Computed values

At the rev-vdW-DF2 level, the conversion of adsorbed RhCl3 and adsorbed AlI2 into adsorbed AlClI2 and adsorbed RhCl2 on Al/Rh-terminated RhAl(110) (remark: this method puts whole depositions too far uphill; a pose with a barely broken bond is lower) shows a reaction energy relative to isolated adsorbed species, without coadsorbate interactions of -0.97 eV.
According to LC-ωPBE-D3(BJ)/SMD//B3LYP-D4, the aqueous reaction Si(NH2)(OSiH3)3 + H2O → Si(OH)(NH2)(OSiH3)2 + SiH3(OH) (undissociated molecules at 1 mol/L in pure water, no explicit solvent) (remark: checked against only a few measurements) has a ΔG of reaction (25 °C) of 9.1 kJ mol⁻¹.
According to r2SCAN+rVV10//rev-vdW-DF2, the reaction SiH3OC(CH3)(CHC(CH3)(O))* → acac* + SiH3* on Cu(111) (acac: acetylacetonate) (remark: the same calculation in rev-vdW-DF2 missed its lab check; a lower, chelated state may have been missed; it probably has a faster way to split) has a forward activation barrier from the adsorbed reactant of 0.50 eV.
According to r2SCAN+rVV10, zinc blende Ga0.75Sc0.25N with Lu on 4.17% of the cation sites (stress-free, one quasi-random Ga34Sc12Lu2N48 cell) has an effective coordination number of N of 3.9 and an average length of bonds to N of 1.989 Å.
At the r2SCAN+rVV10 level, a free-standing (110) film of 5 cation layers cut from polar orthorhombic (Pmn21) HfO2 (indexed on a 3.4 × 5.1 × 3.8 Å cell, at -3% biaxial strain, bare) (remark: not checked against measurements) shows an avg. cation Bader charge, cation layer no. 1 from surface, avg. of both faces of 2.64 e, an avg. cation Bader charge, cation layer no. 2 from surface, avg. of both faces of 2.66 e and an avg. cation Bader charge, cation layer no. 3 from surface, avg. of both faces of 2.66 e.
According to LAK + Boltzmann transport with a constant relaxation time, TiCu4 (Pnma) (r2SCAN structure, axes b < a < c) (remark: the same calculation in r2SCAN missed its lab check on Hall coefficients for a constant mean free path; a component's sign depends on the scattering that is assumed) has an initial slope dρ_H/dB of the ordinary Hall resistivity for B ∥ a at 295 K (negative if electron-like) of -3.95 ×10⁻¹⁰ m³/C, an ordinary Hall coefficient for B ∥ b and ωcτ ≪ 1 at 295 K (RH < 0 for electrons) of -2.42 ×10⁻¹⁰ m³/C, an ordinary weak-field Hall coefficient at 295 K with the field along the c axis (negative for electron-like carriers) of -2.19 ×10⁻¹⁰ m³/C and a direction-averaged ordinary low-field Hall coefficient RH at 295 K (negative for electrons) of -2.86 ×10⁻¹⁰ m³/C.
According to transition-state theory on HSE06-D3(BJ)//r2SCAN+rVV10, the reaction N-H* + MoO2Cl2 → N-MoO2Cl* + HCl at a full inhibitor layer of CF3C2H4SH (bound by CF3C2H4SH + NH2* → C3H4SF3* + NH3; 3.4 per nm²), less one molecule per cell, on a-Si3N4 slab terminated by NH2 (4.3 nm⁻²) and NH (4.3 nm⁻²) (1.16 nm² periodic slab, gas held at 10 Pa) (remark: not checked against measurements; its edge-sharing tetrahedra may be unusually reactive; one patch of a glass that a learned potential made; the reference layer relaxed to a lower form; the slab has a lower form; with estimated vibrations) has an Ea,des of the gaseous product at 400 °C (Arrhenius) of 0.46 eV and a log10 k in s⁻¹ for the product desorption step at 400 °C of 12.5.
At the HSE06 level, O vacancy with 2 added H atoms near the amorphous Al2O3/amorphous In3GaZn2O8 interface (0.4 angstroms inside the In3GaZn2O8 (amorphous) from interface 1) (remark: one site in one model; a lower structure may be missing; not checked against measurements) shows an EB (positive = exothermic binding) from 2 atomic H, same charge +2 on both sides of the reaction of 5.29 eV.
According to HSE06, the Σ9 (114)[1-10] symmetric tilt grain boundary in diamond-cubic Ge (remark: not checked against measurements; a lower structure may exist; may depend on the cell's size; the boundary is a wide layer) has a GB energy of 0.336 J/m^2.
According to ωB97M-V/SMD//B3LYP-D4, H2SO4-assisted hydrolysis of the Si–O bond in Si(CH3)(OH)2-OSiH3 (a low-k organosilicate cluster model) in aqueous solution (3 extra explicit H2O, [preassociated etchant] = 1 M, associative mechanism) (remark: this method missed its lab check) has an electronic energy of the product complex relative to the isolated reactants of -33.4 kJ mol⁻¹.
According to RPBE//rev-vdW-DF2, SiH3Cl adsorbed on Si-terminated TiSi(210) (axes b < c < a) (remark: the same calculation in rev-vdW-DF2 missed its lab check) has an E_ads (negative if bound) of -0.52 eV and a formation energy referenced to gas-phase SiH4, HCl and H2 of -1.20 eV.
At the transition-state theory on HSE06-D3(BJ)//r2SCAN+rVV10 level, tetrakis(dimethylamido)hafnium adsorbed on a full inhibitor layer of ethanol (bound by EtOH + OH* → C2H5O* + H2O; 5.4 per nm²) on amorphous Al2O3 with 7.2 OH per 100 Å² of surface (1.11 nm² surface unit cell) (remark: not checked against measurements; one patch of a glass that a learned potential made; the slab has a lower form; with estimated vibrations) shows an Arrhenius desorption activation energy of the intact molecule at 250 °C of 0.69 eV, a log10 of the molecular desorption rate constant in s⁻¹ at 150 °C of 10.9 and a log10 of the molecular desorption rate constant in s⁻¹ at 250 °C of 12.5.
According to B2GP-PLYP-D3(BJ)//ωB97X-D3(BJ), the gas-phase EI fragmentation pathway MoO2Br + e⁻ → MoO2 + Br⁺ + 2e⁻ (remark: not checked against measurements) has a thermochemical threshold at 0 K of 15.73 eV.
At the r²SCAN level, a Ga atom (bonded to 4 O at 1.81 to 1.89 Å) (the lower in coupling of 2 such) in a-GaZnO (Ga:Zn = 1:2) (quenched, defect-free, sample ID 1) (remark: such values missed their lab check; a learned potential made the glass; the sign means little, as η is near 1) shows a C_Q (e²qQ/h) of ⁷¹Ga of 9.8 MHz and a ηQ of 0.97.
According to rev-vdW-DF2//r2SCAN+rVV10, the reaction O(surface) + 2 HCl(g) → 2 Cl(surface) + H2O(g) on initially bare rutile TiO2(110), after replacing 0.9 O per nm² by 2 Cl each (1.15 nm² cell) (remark: not checked against measurements; a rebuilt layer, which a real surface needn't reach; sensitive to the slab's thickness) has an avg. reaction energy, zero to current coverage of -1.17 eV.
At the rev-vdW-DF2//r2SCAN+rVV10 level, the reaction N-H* + Hf(NMe2)4 → N-Hf(NMe2)3* + HNMe2 (Hf(NMe2)4 = tetrakis(dimethylamido)hafnium) on NH-terminated TiN(111) (a full NH monolayer on the sites of the next N layer) (0.93 nm² surface unit cell) (remark: r2SCAN+rVV10 missed its lab check on barriers; crowded by its periodic images) shows an activation barrier from the adsorbed state of 0.80 eV and an ETS relative to the separated reactants of 0.02 eV.
At the r2SCAN+rVV10 level, the etch step (*O)2HfF2 + HF(g) → (*O)HfF3 + *OH (HF breaking the Hf-O back bond; once the site has reacted with 1 HF; Hf in place of the reacting Si atom; the site also has a dative bond to *OH) on (101)-oriented α-cristobalite SiO2 with 4.9 single surface silanol groups per square nanometer (1.63 nm² supercell) (remark: this method missed its lab check on barriers; the saddle covers only part of the step) shows an activation energy from the adsorbed state of 0.24 eV, a TS energy relative to isolated reactants of -0.54 eV, an activation barrier in the backward direction from an intermediate of 0.29 eV and an effective barrier (largest energy rise from an earlier to a later state along the pathway) of 0.24 eV.
According to CCSD(T)//PBE0-D3(BJ), the gas-phase reaction Si(vinyl)Cl3 → SiHCl3 + C2H2 (remark: not checked against measurements) has an enthalpy change of the reaction at 298 K of 184.4 kJ mol⁻¹.
According to harmonic transition-state theory on RPBE//rev-vdW-DF2, the reaction Ir(CH2CHCHCH2)(Cp)* + O* → Ir(Cp)* + CH2CHCH(CH2)O* on Ir(111) (remark: the path may rise further; only an estimate, as no saddle converged) has a log10 of the forward rate constant in s⁻¹ at 200 °C, per site at unit coverages of 3.3, a log10 of the forward rate constant in s⁻¹ at 300 °C, per site at unit coverages of 5.0, a log10 of the forward rate constant in s⁻¹ at 400 °C, per site at unit coverages of 6.2 and a log10 of the reverse rate constant in s⁻¹ at 300 °C, per site at unit coverages of -12.7.
According to HISS, a threefold-coordinated C atom on a top-layer Si site (three C neighbors, one dangling bond) near the polar 4H-SiC/SiO2 interface in model 4 (0.9 Å into the 4H-SiC from interface 1, the Si face, (0001), of 4H-SiC against SiO2, total charge +1, reaction: C-H + H in a bond of the channel → bare C + H2) (remark: one path at one site in one model; the bonds that change differ from those named; the reactants have a lower arrangement; the same calculation in HSE06 missed its lab check) has an energy of the initial state relative to the neutral dangling bond alone, H2 in the gas and a hole at the valence edge of 4H-SiC of -2.63 eV.
According to rev-vdW-DF2, the band of the antisymmetric Ge-H stretch of GeH3 bonded to Si (one mode per cell) at the reacting site after the step GeH4(g) → GeH3* + H* (at the two atoms of one dimer (bare Si and bare Si)) on clean Si0.5Ge0.5(001)-2×1 (2.5 nm² supercell) (remark: not checked against measurements; the product may have lower forms) has an IR intensity per cell from the dynamic dipole normal to the surface of 1.6 km/mol.
At the transition-state theory on rev-vdW-DF2//r2SCAN+rVV10 level, the etch step (*C)3SiH + HF(g) → (*C)3SiF + H2(g) (HF replacing H) on hydrogen-terminated 4H-SiC(0001) with one Si-H bond per top-layer Si atom (0.98 nm² supercell) (remark: r2SCAN+rVV10 missed its lab check on barriers; on the hexagonally stacked one of this polytype's two terraces) shows a log10 of the elementary-step rate per free surface site in s⁻¹ from the gas at p = 1 Torr and T = 25 °C of -18.3, a log10 of the elementary-step rate per free surface site in s⁻¹ from the gas at p = 1 Torr and T = 250 °C of -9.0, a log10 of the elementary-step rate per free surface site in s⁻¹ from the gas at p = 1 Torr and T = 600 °C of -4.0 and a log10 of the forward rate constant (s⁻¹) at 25 °C, starting from the adsorbed reactant of -11.3.
According to RPBE//rev-vdW-DF2, CH3F_ads → CH3_ads + F_ads on silicon-terminated tetragonal WSi2(112) has a forward activation barrier from the adsorbed reactant of 0.59 eV and an apparent activation energy relative to the gas-phase reactant of 0.65 eV.
At the r2SCAN on r2SCAN+rVV10 geometries level, a C atom (bonded to 3 H and N; one of 10 alike) of intact adsorbed Ta(NMe2)5 on a-InGaZnO4 functionalized with OH at 6.9 groups/nm² (adsorbed at a surface density of 0.86 × 10¹⁴ per cm²) (remark: one small patch, and a learned potential made the glass; the surface is metastable, as it has a lower form; at best metastable, as a reacted form is lower) shows a C Bader charge (ground state) of 0.37 e, an atoms-in-molecules (AIM) charge on C with the core vacancy present and its charge counted of -0.79 e, an adsorbate Bader electron gain in the core-hole state (overstates charge transfer) of 0.08 and a peak-to-peak variation of the initial-state carbon 1s shift among like atoms of 0.79 eV.
At the r2SCAN + a Boltzmann size-effect model level, β-MoB (Cmcm) ((011) top surface, current along [100], single crystal with fully diffuse surfaces) (remark: not checked against measurements; its bulk resistivity comes from a calculation that missed its lab check) shows an electrical resistivity as a 5 nm thin film at 295 K of 28.6 micro-ohm cm, an electrical resistivity as a 10 nm thin film at 295 K of 22.4 micro-ohm cm and an electrical resistivity as a 20 nm thin film at 295 K of 19.1 micro-ohm cm.
According to PBEsol, tetragonal Y:ZrO2 (space group P42/nmc) with 6.25% Y on the cation sublattice, 1.56% compensating vacancies on the O sublattice and sequential dopant filling of adjacent cation layers perpendicular to the polar phase's c axis (Zr30Y2O63 cell at its equilibrium lattice parameters) (remark: the same calculation in r2SCAN+rVV10 missed its lab check) has an average clamped static dielectric constant of 43.0, a smallest principal static relative permittivity, strain-clamped of 22.4, an intermediate principal static κ at fixed strain of 52.5 and a greatest principal value of the static relative permittivity tensor at zero strain change of 54.0.
At the rev-vdW-DF2 level, the reaction CHCHCHC* → CCHCHC* + H* on Rh(211) shows a C–H distance in the transition state, breaking bond of 1.59 Å, an absolute value of the transition-state imaginary frequency, frozen slab of 791 cm-1, a net Bader charge of the adsorbate at the transition state of -0.60 e and an E_ZPE(TS) − E_ZPE(IS) of -0.15 eV.
According to r2SCAN+rVV10, a van der Waals stack of two identically oriented H-MoTe2 monolayers arranged as AbA BcB (P⊥ = 4 GPa, sites bottom → top, anions uppercase) (remark: not checked against measurements) has a net number of electrons transferred per unit area from the lower layer to the upper layer of 3.58 ×10¹² cm⁻².
According to r2SCAN+rVV10, ZrO2:Sr (Pca2₁, 3.12% cation-site substitution, 1.56% of O sites vacant for charge balance) ((001) film, in-plane biaxial strain +3%, a single quasi-random Zr31SrO63 configuration, best (lowest) unconstrained path found for reversing P in 32 f.u.) has a saddle-point volume per cation site of 35.78 Å3 and a calculated band gap (at the transition state) of 3.90 eV.
At the CCSD(T)//ωB97X-D3(BJ) level, electron-induced heterolytic cleavage of an isolated Al2Cl6 molecule into AlCl3⁺ and AlCl3⁻ ions (remark: not checked against measurements) shows a thermochemical threshold at 0 K of 11.52 eV.
According to r2SCAN+rVV10//rev-vdW-DF2, the reaction 2 Ni(tmeda)Cl2(g) + 8/7 SiH3CH3(g) → Ni2Si(s) + 2 tmeda(g) + 1/7 SiCl4(g) + 8/7 CH3(g) + 24/7 HCl(g) (tmeda: tetramethylethylenediamine) (remark: this method missed its lab check, putting depositions too far uphill) has a reaction energy from total electronic energies of 2.95 eV, a thermodynamic driving force as ΔG of reaction at 200 °C, each gas at 1 bar of -0.09 eV, a thermodynamic driving force as ΔG of reaction at 300 °C, each gas at 1 bar of -0.64 eV and a thermodynamic driving force as ΔG of reaction at 400 °C, each gas at 1 bar of -1.20 eV.
According to PBEsol + Boltzmann transport with a constant mean free path, BaPt2Cd4 intermetallic (P4_2/mnm) (cell and coordinates from the r²SCAN meta-GGA) (remark: the same calculation in r2SCAN missed its lab check) has an apparent carrier conc. n_Hall at 295 K (from magnitude of avg. RH) of 9.27 ×10²² cm⁻³ and a μH(295 K) per nm of mean free path of 0.388 cm²/Vs.